Q: What does HSE give for the (010) face of monoclinic Mo2SiGe3 (No. 8) (8.2 Å thick layer)?
A: The calculated band-gap energy is 0.00 eV.

Task: estimate the DFT-LDA result for the (100) surface of HfZrCN (I-4m2) (4.6 Å film).
Answer: calculated band-gap energy 0.00 eV

Q: What does HISS+SOC give for the (11-20) surface of Pb3SnS3Se (R3m) (6.3 Å film) (remark: doubtful: the cell's symmetry or starting geometry may have kept it from a lower structure)?
A: The calculated band-gap energy is 0.92 eV.

Q: What does HSE give for the (10-11) face of trigonal Ti2SnO6 (No. 162) (12.4 Å thick layer)?
A: The calculated band-gap energy is 3.97 eV.

Q: What does HISS give for the (100) face of tetragonal AuIn8 (No. 139) (9.8 Å thick layer)?
A: The calculated band-gap energy is 0.00 eV.

Q: What does HSE give for the (010) face of orthorhombic Y2NiGe6 (No. 38) (4.0 Å thick layer)?
A: The calculated band-gap energy is 0.00 eV.

Q: What does HSE give for the (001) face of tetragonal Ta8Au (No. 139) (6.8 Å thick layer)?
A: The calculated band-gap energy is 0.00 eV.

Q: What does mBEEF give for the (110) face of monoclinic Cd2SnO4 (No. 12) (12.5 Å thick layer)?
A: The calculated band-gap energy is 1.29 eV.

Q: What does HSE give for the (001) face of monoclinic Ba2Cu4Zn5 (No. 12) (12.4 Å thick layer)?
A: The calculated band-gap energy is 0.00 eV.

Q: What does HSE give for the (100) face of orthorhombic Rb2PdSe2 (No. 71) (3.8 Å thick layer) (remark: doubtful: the run may have ended in a false, metastable or unconverged electronic or spin state)?
A: The calculated band-gap energy is 0.00 eV.

Task: estimate the HSE result for the (100) face of orthorhombic Sc2Se2Te (No. 71) (5.9 Å thick layer).
Answer: calculated band-gap energy 0.86 eV

Q: What does MS0 give for orthorhombic ZrNbFe2As2 (No. 31)?
A: The calculated band-gap energy is 0.00 eV.